Relaxed structures from a DFT study of NH2 adsorbed on GaN(0001), with H on three in four of the top Ga atoms

They can include metastable forms and reference structures, such as a clean host or a free molecule. Learned potentials proposed many of the starting structures, and made any amorphous part.

A slab (Ga48H20N49, net moment 1 μB), relaxed in r2SCAN+rVV10 with the first 57 atoms held:
117
Lattice="11.0056 0 0 -5.5028 9.5311 0 0 0 28" pbc="T T F"
H 1.828 0.011 5
H -0.904 1.589 5
H 1.828 3.166 5
H 7.331 3.188 5
H 4.598 4.766 5
H 7.331 6.343 5
H 1.828 6.365 5
H -0.904 7.943 5
H 1.828 9.52 5
N 7.339 0.003 6.02
N 4.586 1.589 5.953
N 10.085 1.589 6.02
N 1.836 3.18 6.02
N 7.339 3.174 6.02
N -0.917 4.766 5.953
N 4.582 4.766 6.02
N -3.667 6.357 6.02
N 1.836 6.351 6.02
N -0.921 7.943 6.02
N 4.586 7.943 5.953
N -3.667 9.528 6.02
Ga 3.708 0.068 6.603
Ga 0.917 1.589 6.64
Ga 6.341 1.589 6.603
Ga 3.708 3.109 6.603
Ga -1.795 3.245 6.603
Ga 0.839 4.766 6.603
Ga 6.42 4.766 6.64
Ga -1.795 6.286 6.603
Ga 3.708 6.422 6.603
Ga 0.917 7.943 6.64
Ga 6.341 7.943 6.603
Ga 3.708 9.463 6.603
N 3.668 0 8.559
N 9.171 0 8.559
N 0.917 1.589 8.559
N 6.42 1.589 8.559
N -1.834 3.177 8.559
N 3.668 3.177 8.559
N 0.917 4.766 8.559
N 6.42 4.766 8.559
N -1.834 6.354 8.559
N 3.668 6.354 8.559
N -4.586 7.943 8.559
N 0.917 7.943 8.559
Ga 1.834 0 9.197
Ga 7.337 0 9.197
Ga -0.917 1.589 9.197
Ga 4.586 1.589 9.197
Ga 1.834 3.177 9.197
Ga 7.337 3.177 9.197
Ga -0.917 4.766 9.197
Ga 4.586 4.766 9.197
Ga -3.668 6.354 9.197
Ga 1.834 6.354 9.197
Ga -0.917 7.943 9.197
Ga 4.586 7.943 9.197
N 1.831 0.004 11.135
N -0.909 1.591 11.132
N 1.827 3.175 11.135
N 7.337 3.185 11.134
N -0.917 4.766 11.139
N 4.592 4.766 11.136
N 7.337 6.347 11.134
N 1.826 6.356 11.135
N -0.91 7.941 11.132
N 1.831 9.527 11.135
N 4.585 1.59 11.169
N 4.585 7.942 11.168
Ga 9.159 0.029 11.773
Ga 0.917 1.59 11.821
Ga 6.451 1.593 11.774
Ga 3.648 3.203 11.775
Ga 9.172 3.173 11.785
Ga 0.917 4.766 11.795
Ga 6.423 4.766 11.819
Ga 3.648 6.328 11.775
Ga -1.833 6.358 11.786
Ga -4.555 7.938 11.774
Ga 0.917 7.941 11.821
Ga -1.846 9.503 11.773
N 9.158 0.02 13.739
N 0.918 1.586 13.735
N 6.444 1.591 13.743
N 3.652 3.201 13.741
N 9.169 3.162 13.712
N 0.922 4.766 13.731
N 6.42 4.766 13.737
N 3.652 6.331 13.741
N -1.837 6.37 13.713
N -4.562 7.941 13.742
N 0.918 7.946 13.735
N -1.848 9.512 13.739
Ga 4.583 1.591 14.006
Ga 4.583 7.94 14.006
Ga -0.929 4.766 14.253
Ga 1.82 0.024 14.49
Ga -0.901 1.601 14.461
Ga 1.809 3.169 14.475
Ga 7.35 3.199 14.456
Ga 4.611 4.766 14.491
Ga -3.656 6.333 14.456
Ga 1.809 6.362 14.475
Ga -0.901 7.93 14.461
Ga 1.821 9.508 14.49
H 7.34 0.008 16.041
H -0.926 1.629 16.021
H 1.793 3.193 16.031
H 7.418 3.212 16.019
H 4.59 4.766 16.042
H -3.591 6.323 16.019
H 1.792 6.338 16.032
H -0.927 7.902 16.021
H -3.666 9.524 16.041
N -1.081 4.764 16.229
H -1.145 3.916 16.789
H -1.155 5.609 16.793

A slab (Ga48H20N49, net moment 1 μB), relaxed in r2SCAN+rVV10 with the first 57 atoms held:
117
Lattice="11.0056 0 0 -5.5028 9.5311 0 0 0 28" pbc="T T F"
H 1.828 0.011 5
H -0.904 1.589 5
H 1.828 3.166 5
H 7.331 3.188 5
H 4.598 4.766 5
H 7.331 6.343 5
H 1.828 6.365 5
H -0.904 7.943 5
H 1.828 9.52 5
N 7.339 0.003 6.02
N 4.586 1.589 5.953
N 10.085 1.589 6.02
N 1.836 3.18 6.02
N 7.339 3.174 6.02
N -0.917 4.766 5.953
N 4.582 4.766 6.02
N -3.667 6.357 6.02
N 1.836 6.351 6.02
N -0.921 7.943 6.02
N 4.586 7.943 5.953
N -3.667 9.528 6.02
Ga 3.708 0.068 6.603
Ga 0.917 1.589 6.64
Ga 6.341 1.589 6.603
Ga 3.708 3.109 6.603
Ga -1.795 3.245 6.603
Ga 0.839 4.766 6.603
Ga 6.42 4.766 6.64
Ga -1.795 6.286 6.603
Ga 3.708 6.422 6.603
Ga 0.917 7.943 6.64
Ga 6.341 7.943 6.603
Ga 3.708 9.463 6.603
N 3.668 0 8.559
N 9.171 0 8.559
N 0.917 1.589 8.559
N 6.42 1.589 8.559
N -1.834 3.177 8.559
N 3.668 3.177 8.559
N 0.917 4.766 8.559
N 6.42 4.766 8.559
N -1.834 6.354 8.559
N 3.668 6.354 8.559
N -4.586 7.943 8.559
N 0.917 7.943 8.559
Ga 1.834 0 9.197
Ga 7.337 0 9.197
Ga -0.917 1.589 9.197
Ga 4.586 1.589 9.197
Ga 1.834 3.177 9.197
Ga 7.337 3.177 9.197
Ga -0.917 4.766 9.197
Ga 4.586 4.766 9.197
Ga -3.668 6.354 9.197
Ga 1.834 6.354 9.197
Ga -0.917 7.943 9.197
Ga 4.586 7.943 9.197
N 1.832 0.005 11.135
N -0.911 1.594 11.135
N 1.828 3.172 11.132
N 7.339 3.185 11.135
N -0.917 4.766 11.139
N 4.591 4.766 11.135
N 7.335 6.346 11.132
N 1.827 6.357 11.134
N -0.911 7.939 11.134
N 1.831 9.526 11.136
N 4.587 1.589 11.169
N 4.585 7.944 11.169
Ga 9.159 0.031 11.775
Ga 0.916 1.59 11.821
Ga 6.453 1.593 11.776
Ga -1.834 3.178 11.795
Ga 3.65 3.202 11.773
Ga 0.92 4.763 11.786
Ga 6.422 4.765 11.821
Ga 3.649 6.33 11.774
Ga -1.838 6.355 11.786
Ga -4.555 7.939 11.773
Ga 0.916 7.94 11.819
Ga -1.846 9.502 11.774
N 9.159 0.026 13.741
N 0.919 1.586 13.735
N 6.448 1.591 13.742
N 3.658 3.199 13.739
N 9.169 3.173 13.73
N 0.932 4.76 13.713
N 6.417 4.766 13.735
N 3.654 6.335 13.743
N -1.846 6.365 13.713
N -4.562 7.944 13.739
N 0.917 7.943 13.737
N -1.845 9.51 13.742
Ga 4.589 1.59 14.006
Ga 4.584 7.946 14.006
Ga -0.912 4.775 14.254
Ga 1.821 0.024 14.49
Ga -0.898 1.606 14.474
Ga 1.815 3.169 14.462
Ga 7.343 3.203 14.475
Ga 4.612 4.766 14.49
Ga 7.34 6.334 14.461
Ga 1.809 6.354 14.457
Ga -0.905 7.922 14.456
Ga 1.822 9.509 14.491
H -0.91 1.633 16.031
H 1.804 3.204 16.021
H 7.375 3.206 16.031
H 4.579 4.767 16.041
H -3.628 6.342 16.021
H 1.766 6.304 16.02
H -0.928 7.863 16.019
H -3.664 9.526 16.041
H 1.833 9.528 16.042
N -0.841 4.915 16.23
H -0.088 4.537 16.802
H -1.531 5.422 16.782

A slab (Ga48H20N49, net moment 1 μB), relaxed in r2SCAN+rVV10 with the first 57 atoms held:
117
Lattice="11.0056 0 0 -5.5028 9.5311 0 0 0 28" pbc="T T F"
H 1.828 0.011 5
H -0.904 1.589 5
H 1.828 3.166 5
H 7.331 3.188 5
H 4.598 4.766 5
H 7.331 6.343 5
H 1.828 6.365 5
H -0.904 7.943 5
H 1.828 9.52 5
N 7.339 0.003 6.02
N 4.586 1.589 5.953
N 10.085 1.589 6.02
N 1.836 3.18 6.02
N 7.339 3.174 6.02
N -0.917 4.766 5.953
N 4.582 4.766 6.02
N -3.667 6.357 6.02
N 1.836 6.351 6.02
N -0.921 7.943 6.02
N 4.586 7.943 5.953
N -3.667 9.528 6.02
Ga 3.708 0.068 6.603
Ga 0.917 1.589 6.64
Ga 6.341 1.589 6.603
Ga 3.708 3.109 6.603
Ga -1.795 3.245 6.603
Ga 0.839 4.766 6.603
Ga 6.42 4.766 6.64
Ga -1.795 6.286 6.603
Ga 3.708 6.422 6.603
Ga 0.917 7.943 6.64
Ga 6.341 7.943 6.603
Ga 3.708 9.463 6.603
N 3.668 0 8.559
N 9.171 0 8.559
N 0.917 1.589 8.559
N 6.42 1.589 8.559
N -1.834 3.177 8.559
N 3.668 3.177 8.559
N 0.917 4.766 8.559
N 6.42 4.766 8.559
N -1.834 6.354 8.559
N 3.668 6.354 8.559
N -4.586 7.943 8.559
N 0.917 7.943 8.559
Ga 1.834 0 9.197
Ga 7.337 0 9.197
Ga -0.917 1.589 9.197
Ga 4.586 1.589 9.197
Ga 1.834 3.177 9.197
Ga 7.337 3.177 9.197
Ga -0.917 4.766 9.197
Ga 4.586 4.766 9.197
Ga -3.668 6.354 9.197
Ga 1.834 6.354 9.197
Ga -0.917 7.943 9.197
Ga 4.586 7.943 9.197
N 1.835 0.008 11.136
N -0.913 1.588 11.134
N 4.585 1.59 11.142
N 1.837 3.17 11.134
N 7.33 3.18 11.134
N 4.592 4.762 11.134
N 7.336 6.348 11.133
N 1.831 6.359 11.135
N -0.911 7.947 11.135
N 1.827 9.528 11.134
N -0.916 4.765 11.169
N 4.584 7.943 11.166
Ga 3.668 -0.001 11.793
Ga 9.151 0.025 11.774
Ga 0.918 1.59 11.816
Ga 6.422 1.588 11.793
Ga 3.669 3.18 11.794
Ga 9.152 3.152 11.773
Ga 0.95 4.761 11.774
Ga 6.419 4.764 11.82
Ga 3.656 6.325 11.774
Ga -1.846 6.383 11.774
Ga -4.555 7.944 11.769
Ga 0.916 7.944 11.82
N 9.159 0.022 13.74
N 0.907 1.601 13.734
N 6.433 1.589 13.724
N 3.665 3.188 13.727
N 9.158 3.157 13.74
N 0.943 4.766 13.741
N 6.422 4.767 13.734
N 3.655 6.334 13.74
N -1.844 6.375 13.741
N -4.564 7.931 13.735
N 0.919 7.941 13.735
N -1.83 9.523 13.731
Ga -0.915 4.765 14.004
Ga 4.584 7.944 14.008
Ga 4.589 1.593 14.26
Ga 1.833 0.02 14.473
Ga -0.894 1.588 14.492
Ga 1.841 3.159 14.463
Ga 7.318 3.185 14.457
Ga 4.602 4.755 14.464
Ga 7.326 6.329 14.49
Ga 1.821 6.378 14.49
Ga -0.899 7.953 14.464
Ga 1.814 9.525 14.464
H 7.301 0.022 16.023
H 10.072 1.599 16.043
H 1.879 3.161 16.027
H 7.295 3.154 16.021
H 4.587 4.729 16.024
H -3.658 6.349 16.042
H 1.835 6.35 16.041
H -0.907 7.984 16.027
N 4.621 1.609 16.301
H 5.48 2.047 16.634
H 4.579 0.659 16.667
H 3.827 2.136 16.664

A slab (Ga48H20N49, net moment 1 μB), relaxed in r2SCAN+rVV10 with the first 57 atoms held:
117
Lattice="11.0056 0 0 -5.5028 9.5311 0 0 0 28" pbc="T T F"
H 1.828 0.011 5
H -0.904 1.589 5
H 1.828 3.166 5
H 7.331 3.188 5
H 4.598 4.766 5
H 7.331 6.343 5
H 1.828 6.365 5
H -0.904 7.943 5
H 1.828 9.52 5
N 7.339 0.003 6.02
N 4.586 1.589 5.953
N 10.085 1.589 6.02
N 1.836 3.18 6.02
N 7.339 3.174 6.02
N -0.917 4.766 5.953
N 4.582 4.766 6.02
N -3.667 6.357 6.02
N 1.836 6.351 6.02
N -0.921 7.943 6.02
N 4.586 7.943 5.953
N -3.667 9.528 6.02
Ga 3.708 0.068 6.603
Ga 0.917 1.589 6.64
Ga 6.341 1.589 6.603
Ga 3.708 3.109 6.603
Ga -1.795 3.245 6.603
Ga 0.839 4.766 6.603
Ga 6.42 4.766 6.64
Ga -1.795 6.286 6.603
Ga 3.708 6.422 6.603
Ga 0.917 7.943 6.64
Ga 6.341 7.943 6.603
Ga 3.708 9.463 6.603
N 3.668 0 8.559
N 9.171 0 8.559
N 0.917 1.589 8.559
N 6.42 1.589 8.559
N -1.834 3.177 8.559
N 3.668 3.177 8.559
N 0.917 4.766 8.559
N 6.42 4.766 8.559
N -1.834 6.354 8.559
N 3.668 6.354 8.559
N -4.586 7.943 8.559
N 0.917 7.943 8.559
Ga 1.834 0 9.197
Ga 7.337 0 9.197
Ga -0.917 1.589 9.197
Ga 4.586 1.589 9.197
Ga 1.834 3.177 9.197
Ga 7.337 3.177 9.197
Ga -0.917 4.766 9.197
Ga 4.586 4.766 9.197
Ga -3.668 6.354 9.197
Ga 1.834 6.354 9.197
Ga -0.917 7.943 9.197
Ga 4.586 7.943 9.197
N 1.829 0.004 11.133
N -0.911 1.593 11.134
N 1.828 3.174 11.135
N 7.338 3.185 11.134
N -0.916 4.766 11.142
N 4.591 4.766 11.135
N 7.338 6.347 11.134
N 1.827 6.356 11.134
N -0.911 7.938 11.136
N 1.832 9.528 11.134
N 4.587 1.59 11.167
N 4.585 7.942 11.168
Ga 9.159 0.03 11.774
Ga 0.916 1.59 11.819
Ga 6.452 1.593 11.774
Ga 3.65 3.202 11.774
Ga 9.171 3.175 11.793
Ga 0.919 4.766 11.794
Ga 6.422 4.766 11.82
Ga 3.649 6.329 11.775
Ga -1.836 6.355 11.792
Ga -4.555 7.938 11.774
Ga 0.918 7.941 11.816
Ga -1.848 9.504 11.769
N 9.16 0.022 13.739
N 0.917 1.587 13.734
N 6.445 1.589 13.741
N 3.658 3.199 13.741
N 9.166 3.165 13.724
N 0.929 4.765 13.726
N 6.417 4.766 13.735
N 3.657 6.331 13.741
N -1.845 6.355 13.73
N -4.563 7.942 13.74
N 0.932 7.945 13.734
N -1.855 9.518 13.737
Ga 4.587 1.589 14.008
Ga 4.584 7.942 14.004
Ga -0.915 4.761 14.257
Ga 1.816 0.022 14.49
Ga -0.901 1.601 14.464
Ga 1.816 3.168 14.457
Ga 7.342 3.198 14.457
Ga 4.613 4.766 14.49
Ga 7.337 6.335 14.47
Ga 1.815 6.358 14.469
Ga -0.899 7.933 14.468
Ga 1.824 9.511 14.492
H 1.826 0 16.042
H 7.351 0.011 16.044
H -0.919 1.63 16.023
H 1.794 3.2 16.021
H 7.382 3.2 16.02
H 4.582 4.763 16.041
H -3.643 6.333 16.029
H 1.807 6.326 16.029
N -0.917 4.726 16.298
H -1.689 4.155 16.64
H -0.043 4.331 16.643
H -1.019 5.668 16.671
